Formula	Symmetry	System	Theory	Remark	Defect formation enthalpy with the Fermi energy at midgap [eV]
ordered InAs$_{0.5}$P$_{0.5}$	I-42d	substitutional Ni on the In site ($\mathrm{Ni_{In}}$), at the chemical potential limit most favorable to the defect	r2SCAN+rVV10 with HSE06 band edges	-	1.99
Cd4SeS3	R3m	F on S's site, site 3a at 0 0 0.56, in the growth that favours it most	r2SCAN+rVV10 with HSE06 band edges	-	0.64
AgBi$_{2}$InS$_{5}$	Cmc2$_{1}$	In vacancy defect ($\mathrm{Vac_{In}}$), at the chemical potential limit most favorable to the defect	r2SCAN with HSE06 band edges	-	0.09
AlInCu₂Te₄	No. 121	erbium on the indium site, in the growth limit that most favours this defect	r2SCAN+rVV10 with HSE06 band edges	-	1.14
TiSi2O6	C2/c	Ti vacancy, in the growth that favours it most	r2SCAN with HSE06 band edges	further charges may be stable	6.01
ordered Cd$_{0.5}$Zn$_{0.5}$Se	Pmn2$_{1}$	Se vacancy defect ($\mathrm{Vac_{Se}}$), 2a site (0, 0.1, 0.61), most favorable growth conditions for the defect	r2SCAN+rVV10 with HSE06 band edges	-	0.97
ordered Ga$_{0.25}$Al$_{0.75}$N	Pmn2$_{1}$	substitutional O on the N site ($\mathrm{O_{N}}$), Wyckoff position 4b at (0.24, 0.66, 0.38), most favourable chemical potential limit for the defect	r2SCAN with HSE06 band edges	-	0.41
ordered Cu$_{2}$Cd$_{0.5}$Zn$_{0.5}$SnS$_{4}$	P-42m	substitutional N on the S site ($\mathrm{N_{S}}$), defect on 4n (0.26, 0.26, 0.63), at its most favourable allowed chemical potentials	r2SCAN with HSE06 band edges	-	2.75
Cd2ZnTe3	Cc	Co on Zn's site, in the growth that favours it most	r2SCAN+rVV10 with HSE06 band edges	-	0.40
K2HfH6	P-62m	Nb on Hf's site, in equilibrium with the phases into which the crystal would decompose	r2SCAN with HSE06 band edges	-	0.45
GaAl$_{2}$Sb$_{3}$	Cc	substitutional Mg on the Ga site ($\mathrm{Mg_{Ga}}$), at the chemical potential limit most favorable to the defect	r2SCAN+rVV10 with HSE06 band edges	-	0.19
Ca(SCN)2	C2/c	La on Ca's site, in equilibrium with the phases into which the crystal would decompose	r2SCAN with HSE06 band edges	further charges may be stable	1.05
CaSeO4	I41/a	Co on Ca's site, in equilibrium with the phases into which the crystal would decompose	r2SCAN with HSE06 band edges	further charges may be stable	1.99
BaP$_{8}$	P-1	H at an interstitial site ($\mathrm{H_{i}}$), at the chemical potential limit most favorable to the defect	r2SCAN with HSE06 band edges	-	1.17
YOF	P2$_{1}$/c	substitutional Mg on the Y site ($\mathrm{Mg_{Y}}$), at the chemical potential limit most favorable to the defect	r2SCAN with HSE06 band edges	-	0.49
Fe$_{3}$Al$_{2}$Si$_{3}$	P-1	Si vacancy defect ($\mathrm{Vac_{Si}}$), 2i site, fractional coordinates 0.28, 0.04, 0.53, growth regime where this defect forms most readily	r2SCAN with HSE06 band edges	further charges may be stable	0.97